Simulation summary

DFT-PBE gives ZrNb2CN2 in I4/mmm a DOS near E_F (about ±0.4 eV) of 0.391 states/eV per atom.
Stillinger-Weber (force field) predicts that a rhombohedral Zn₄SSe₃(112̄0) slab in R3m, rhombohedral (t_film = 9.8 Å) has an E_surf of 0.99 J/m2.
DFT-PBE gives hexagonal CoCu in P6̄m2, hexagonal a net magnetization of 0.79 μB per atom.
DFT-PBE gives Al substituting for Ni (site 3 of 3) in Rb4Pd3Ni3S8 in C2 (1 in 6) a substitution energy of -0.30 eV.
DFT-PBE gives substitutional Sc on the Y site in cubic Y₃SiN₄Br in P4̄3m, cubic (1 in every 12 substituted) a substitution energy of 0.21 eV.
revPBE gives a neutral Re self-interstitial in tetragonal ReSTe in I4̄m2, tetragonal (24-atom supercell, referenced to the pure elements) (remark: doubtful: it includes the strain energy of another functional's geometry) a defect formation energy of 4.82 eV.
BLYP predicts that rhombohedral Al₄P₃As in R3m, rhombohedral has a theoretical minimum vertical band gap of 2.394 eV.
DFT-PBEsol gives a hexagonal AlCo(112̄0) slab in P6̄m2, hexagonal (t_film = 6.8 Å) a mean nearest-neighbour distance of 2.377 Å, a slab thickness between the outermost nuclei of 5.630 Å and a separation of the closest pair of atoms of 2.363 Å.
BLYP predicts that a monoclinic FeTeS(010) slab in P2₁/c, monoclinic (t_film = 11.8 Å) (remark: doubtful) has an ionization energy of 4.41 eV.
DFT-PBE predicts that a sheet of NbSe2 in P63/mmc (3 layers) has a DOS near E_F (about ±0.2 eV) of 0.863 states/eV per atom.
Experimentally, bulk Sb2Se1.5Te1.5 (alloy) has an optical gap of 0.09 eV (optical properties). PBE+D3 predicts that an atomically thin sheet of monoclinic Sb₄Se₃Te₃ in Pm, monoclinic (1 monolayer) has a theoretical electronic band gap of 0.79 eV.
vdW-DF predicts that a rock-salt zirconium nitride(001) slab (t_film = 6.9 Å) has a DOS near E_F (about ±0.2 eV) of 0.316 states/eV per atom.
DFT-PBEsol gives a trigonal Ta₂NbC₃(101̄0) slab in P3̄m1, trigonal (t_film = 5.4 Å) a work function φ of 4.32 eV.
DFT (LDA) predicts that an orthorhombic TiNbB₂(010) slab in Amm2, orthorhombic (t_film = 4.9 Å) (remark: doubtful: it includes the strain energy of another functional's geometry) has an E_surf of 4.09 J/m2.
DFT-PBE gives neutral antisite Sc on the In sublattice (site 2 of 2) in monoclinic Sc₄In₃N₇ in C2/m, monoclinic (supercell size: 28 atoms) a theoretical widest band gap in the vicinity of the Fermi level of 1.240 eV and a theoretical ε(lowest unoccupied) − ε(highest occupied) of 1.240 eV.
DFT-PBE predicts that orthorhombic HfNb₂WO₈ in Pmmm, orthorhombic (remark: doubtful: it includes the strain energy of another functional's geometry) has a heat of formation of -2.50 eV/atom.
PET-OMat-S (machine-learned potential) gives substitutional W on the Re site in cubic cesium hexachlororhenate in Fm3̄m, cubic (1 in every 4 substituted) a substitution energy of -0.70 eV.
DFT-PBEsol predicts that rhombohedral Pt₂Bi₃Sb in R3̄, rhombohedral has a DOS near E_F (about ±0.4 eV) of 0.326 states/eV per atom, a G_H of 36.07 GPa, an E_Hill of 96.67 GPa, an elastic modulus C11 of 143.0 GPa, an elastic modulus C12 of 78.59 GPa and an elastic modulus C13 of 80.23 GPa.
DFT (LDA) gives a (100) film of TiNiSi2 (about 8 Å thick (on the ordered crystal's own axes), with Ta for the outermost Ti) a theoretical electronic band gap of 0.00 eV.
DFT-PBEsol predicts that trigonal MnCoO₂ in P3̄m1, trigonal has a cell parameter a of 2.769 Å, a length of lattice vector c of 5.245 Å, a mass density of 6.956 g cm⁻³, a mean nearest-neighbour distance of 2.022 Å and a mean interatomic distance between oxygen and its 6 nearest neighbouring atoms of 2.071 Å.
MACE-MPA-0+D3(BJ) (machine-learned potential) predicts that monoclinic SnSiO₄ in P2₁, monoclinic has a volume of 14.8 Å³/atom.
DFT-PBEsol gives Cd6Te5Se in P31m a hole effective mass (harmonic mean over directions) of 0.122 m0.
PBE+D3(BJ) predicts that Bi2Sb2S3Se3 in Pm has a heat of formation of -0.37 eV/atom.
DFT (LDA) gives a hcp indium(0001) slab (t_film = 13.2 Å) a DOS near E_F (about ±0.2 eV) of 0.487 states/eV per atom.